{"compound": "the aqueous cleavage of the Si-O bond of Si(CH3)2(OH)-OSi(OH)3 (a cluster model of a low-k organosilicate) by water (helped by H3PO4)", "system": "3 further explicit waters, etchant at 1 mol/L, associative path", "method": "PBE0-D3(BJ)/SMD//B3LYP-D4", "remark": "this method missed its lab check; the change with temperature is unreliable", "log10 of the Eyring rate per bond in s⁻¹ (80 °C, 1 mol/L of etchant)": -4.2, "log10 of the Eyring rate per bond in s⁻¹ (160 °C, 1 mol/L of etchant)": -3.0}
{"compound": "Si-Si dimer bond cleavage by aqueous HF₂⁻ at SiF-Si in the H-terminated nine-atom Si(100) cage cluster model of silicon", "system": "3 additional explicit H₂O, etchant at 1 mol L⁻¹, associative reaction path", "method": "r2SCAN-D4/SMD//B3LYP-D4", "remark": "this method missed its lab check; the change with temperature is unreliable", "log10 of the Eyring rate per bond in s⁻¹ (80 °C, 1 mol/L of etchant)": 4.4}
{"compound": "silicon–carbon bond scission by the HF₂⁻ ion in water for SiC or SiCO modeled as the cluster Si(OH)₃-CH₂SiH₃", "system": "2 additional explicit H₂O, etchant at 1 mol L⁻¹, associative reaction path", "method": "PBE0-D3(BJ)/SMD//B3LYP-D4", "remark": "this method missed its lab check; the change with temperature is unreliable", "log10 of the Eyring rate per bond in s⁻¹ (80 °C, 1 mol/L of etchant)": -10.1}
{"compound": "aqueous Si–Ge cleavage reaction between OH⁻ and Si(OSiH₃)₂(GeH₃)-GeH₃ (a molecular model of SiGe with a native oxide overlayer)", "system": "3 additional explicit H₂O, etchant at 1 mol L⁻¹, associative reaction path", "method": "ωB97M-V/C-PCM//B3LYP-D4", "remark": "this method missed its lab check; the change with temperature is unreliable; ωB97M-V's barriers for Ge and SiGe are far above those from measured etch rates", "log10 of the Eyring rate per bond in s⁻¹ (80 °C, 1 mol/L of etchant)": 4.2}